mawbyite (H2PbFe2As2O10)
functional: WC
density of states within about 0.4 eV of the Fermi level: 0.298 states/eV per atom
spin polarisation near the Fermi level: -20.70 %
largest spin moment on one atom: 3.678 μB

SnGeO4 (space group Cmmm, No. 65), +2% isotropic strain within the (001) plane
functional: rigid-ion Morse (force field)
volume: 10.9 Å³ per atom

Sb2SeTe2 (space group R3m), +2% uniaxial strain along [11-20], other dimensions held
functional: r2SCAN+D3(BJ)
mean distance to the nearest neighbour: 2.944 Å
shortest distance from Sb to its first shell of neighbours: 2.805 Å
longest distance from Sb to its first shell of neighbours: 3.187 Å

Ga2TeSe (space group P-3m1, No. 164), ordered P-3m1 structure with 15% unlike-atom pairs
functional: PBE+D3(BJ)
energy relative to the P-6m2 order with 30% unlike pairs: -0.278 meV/atom

Al2S2Te (space group I4_1md, No. 109)
functional: SevenNet-0 (machine-learned potential)
elastic constant C44: 16.34 GPa
Poisson's ratio (Hill average): 0.203
longitudinal speed of sound in a polycrystal: 3.590 km/s
transverse speed of sound in a polycrystal: 2.191 km/s
elastic Debye temperature: 241.6 K

yttrium tantalate (space group C2/m, No. 12)
functional: AM05
mean electron mass: 1.05 electron masses

NaCl-type barium selenide, (001)-plane biaxial strain: +1.5%, cell clamped out of plane
functional: GW (G0W0@PBE)
calculated smallest direct gap: 3.323 eV
measured: unstrained BaSe (NaCl type, Fm-3m): smallest direct gap = 3.66 eV (single crystal, 2 K, direct gap at X point)

NbTaLi2O6 (space group R3, No. 146), ordered R3 structure with 75% unlike-atom pairs
functional: PBE
volume: 12.5 Å³ per atom

Si3H, sheet
functional: LDA
electron affinity: 3.97 eV

SnZn2GeO6 (space group R3, No. 146)
functional: PBE
volume: 10.8 Å³ per atom

TiHf2SiO8 (space group I-4m2, No. 119)
functional: r²SCAN
remark: doubtful: it includes the strain energy of another functional's geometry
energy of formation: -3.51 eV per atom

LaYNb2O8 (space group C2)
functional: MACE-MPA-0 (machine-learned potential)
lowest optical phonon at the zone centre (negative if imaginary): 111.2 cm⁻¹